{"formula": "Ca2CoWO6", "sg": "P21/c", "xc": "HSE06", "calculated largest energy gap near the Fermi level [eV]": 3.076, "calculated energy gap between occupied and unoccupied states [eV]": 3.076, "largest local magnetic moment (spin contribution) [μ_B]": 2.696}